Simulation summary

DD-RSH-CAM gives a sulfur substitutional on arsenic in cubic InAl3As4 (P-43m) (atomically ordered alloy) a distance from the S atom to its nearest neighbour, Al (charge -1) of 2.27 Å and a displacement of the S atom from the lattice site (charge -1) of 0.60 Å.